[r2SCAN] InAu16Y15 in Fm-3m, without spin polarization: density = 10.43 g cm⁻³, cohesive energy = 4.62 eV atom⁻¹, density of states at the Fermi energy = 0.522 per eV per atom
[r2SCAN+rVV10] B2 PtSc: density = 11.37 g cm⁻³, E_compound − E_competing phases = 12 meV atom⁻¹, cohesive energy = 6.45 eV atom⁻¹, density of states at the Fermi energy = 0.54 per eV per atom
[r2SCAN] CuCeGe2 in Cmcm: density = 7.42 g cm⁻³, E_compound − E_competing phases = -7 meV atom⁻¹, cohesive energy = 4.53 eV atom⁻¹, density of states at the Fermi energy = 0.35 per eV per atom
[r2SCAN] Al8Ir4Hf3 in Fm-3m: density = 10.81 g cm⁻³, E_compound − E_competing phases = -27 meV atom⁻¹, cohesive energy = 6.05 eV atom⁻¹, density of states at the Fermi energy = 0.25 per eV per atom
[r2SCAN] VSb2 in I4/mcm: density = 7.62 g cm⁻³, E_compound − E_competing phases = 105 meV atom⁻¹, cohesive energy = 3.34 eV atom⁻¹, density of states at the Fermi energy = 0.46 per eV per atom
[r2SCAN] Ti9La4Si4O30 in C2/m: density = 4.73 g cm⁻³, E_compound − E_competing phases = -14 meV atom⁻¹, cohesive energy = 6.83 eV atom⁻¹, density of states at the Fermi energy = 0.04 per eV per atom
[r2SCAN+U] Ti4BaO9 in Pmmn: density = 4.48 g cm⁻³, E_compound − E_competing phases = 11 meV atom⁻¹; vs lab value: density 4.6 g/cm³ (given as specific gravity)
[r2SCAN] NiSmSi3 in I4mm: density = 6.06 g cm⁻³, E_compound − E_competing phases = 66 meV atom⁻¹, density of states at the Fermi energy = 0.24 per eV per atom